First-principles data

With DFT (PBEsol), we obtain for κ-Co3AlC (Pm-3m) (remark: without LO-TO splitting) a highest zone-center phonon of 668 cm-1. Calculations on KNaSb2O4 (C2) with r2SCAN meta-GGA yield a static dielectric constant of 9.0. Calculations on SnCSi6 (P-42m) with HSE06 hybrid DFT yield a volume of 18.5 Å³/atom. With DFT (PBEsol), we obtain for W2GaC (R3m) (remark: without LO-TO splitting) a highest zone-center phonon of 690 cm-1. With r2SCAN meta-GGA, we obtain for Sc2ZrMg (Pmmm) a formation energy of 0.03 eV/atom. With PET-OMAD-S (machine-learned potential), we obtain for Sc6Al2CN (Fm-3m) (-1.2% uniaxial strain along [111]) an energy relative to the unstrained cell of 1.499 meV/atom and a uniaxial stress, positive in tension of -2.336 GPa. With CAM-B3LYP, we obtain for indium(III) phosphide (InP) a calculated band gap of 3.75 eV. Measurements on it find a band gap of 1.34 eV (zincblende, 300 K, direct). With PET-OMAD-S (machine-learned potential), we obtain for HfTaSi (P4/nmm) a volume of 17.4 Å³/atom. With DFT (PBEsol), we obtain for BeZnS2 (P3m1) an elastic Debye temperature of 466.5 K. With BEEF-vdW, we obtain for Sn2SiGe2 (R3m) a volume of 28.4 Å³/atom. With HSE06 hybrid DFT, we obtain for Ta3Rh5 (Amm2) a calculated band gap of 0.00 eV. With rVV10, we obtain for Ti2InAl (P4/mmm) a formation energy of -0.26 eV/atom.